At the PET-OMat-S (machine-learned potential) level, HgSnS2 (space group No. 115) shows a V/N of 30.7 Å^3/atom. At the LDA level, ReMoS2Se2 (space group P3m1) shows a V/N of 17.8 Å^3/atom.